- (100) Sr2CuGe2O7 surface (space group P-42_1m), film 8.3 angstroms in thickness: SOGGA magnetic moment 0.1 Bohr magnetons per atom
- RuRhCoNi2 (space group Cm): WC magnetic moment 0.3 Bohr magnetons per atom
- (110) RhCoZnSn surface (space group F-43m), film 4.3 angstroms in thickness: HISS magnetic moment 0.6 Bohr magnetons per atom
- (10-10) AgCrTe2 surface (space group R-3m), film 3.4 angstroms in thickness: r2SCAN magnetic moment 0.8 Bohr magnetons per atom
- (110) CrCo2Ge Heusler alloy surface, film 6.0 angstroms in thickness: WC magnetic moment 0.6 Bohr magnetons per atom
- Co2Pt, slab model of the (001) surface, with a thickness of about 11 Å: HSE06 magnetic moment 1.5 Bohr magnetons per atom
- (100) Co2PtPd surface (space group P4/nmm), film 8.0 angstroms in thickness: GAM magnetic moment 1.2 Bohr magnetons per atom
- (001) oP10-CrB4 surface, film 7.1 angstroms in thickness: PBEsol magnetic moment 0.1 Bohr magnetons per atom
- RbMgMnCl6 (space group C2): HSEsol magnetic moment 0.4 Bohr magnetons per atom
- ferberite (FeWO4) (space group P2/c), (001) facet, film 7.4 angstroms in thickness: BEEF-vdW magnetic moment 0.7 Bohr magnetons per atom
- (10-10) hexagonal U3O8 surface, film 11.7 angstroms in thickness: PBEsol magnetic moment 0.2 Bohr magnetons per atom
- ZrNbCo4 (space group F-43m): PBEsol (remark: doubtful) magnetic moment 0.1 Bohr magnetons per atom
- (001) CoTeO3 surface (space group Pnma), film 7.9 angstroms in thickness: PBEsol (remark: not the ground state) magnetic moment 0.5 Bohr magnetons per atom
- NpOSe (space group P4/nmm): PBEsol magnetic moment 1.0 Bohr magnetons per atom
- FeBi2F8 (space group C2/m): HSE06 magnetic moment 0.4 Bohr magnetons per atom
- (110) IrCo2Ga surface (space group F-43m), film 4.1 angstroms in thickness: HSE12s magnetic moment 1.2 Bohr magnetons per atom
- (110) FeN4 surface (space group P-1), film 7.1 angstroms in thickness: LDA magnetic moment 0.2 Bohr magnetons per atom
- (010) Fe5PtPdNi3 surface (space group Amm2), film 7.2 angstroms in thickness: BLYP magnetic moment 1.7 Bohr magnetons per atom
- Fe2Co2Ni (space group R3m), (11-20) surface, 4.9 Å film: PBEsol magnetic moment 1.9 Bohr magnetons per atom
- (11-20) CsMnInCl6 surface (space group P312), film 9.8 angstroms in thickness: PBEsol magnetic moment 0.6 Bohr magnetons per atom
- Ni5Ge (space group Cmme), (110) surface, 4.0 Å film: HSEsol magnetic moment 0.7 Bohr magnetons per atom
- (110) Co8Al surface (space group I4/mmm), film 10.5 angstroms in thickness: r2SCAN magnetic moment 1.6 Bohr magnetons per atom
- (100) LaFeSn3 surface (space group I4mm), film 4.7 angstroms in thickness: HSE06 magnetic moment 0.6 Bohr magnetons per atom
- double perovskite Ca2CoTeO6: r²SCAN+rVV10 magnetic moment 0.3 Bohr magnetons per atom